crystal  case  theory  remark  solution energy (from the free gas, negative if bound) [eV]
standard-density a-SiO₂ network prepared by the bond-switch technique  one NH3 molecule, lowest-energy interstitial site of one cell, centre 2.36 Å from the nearest pristine host atom, shortest contact with the host N···Si 2.00 Å  PBE0-D3(BJ) on r2SCAN+rVV10 geometries  not checked against measurements; the glass is a bond-switching model  -0.80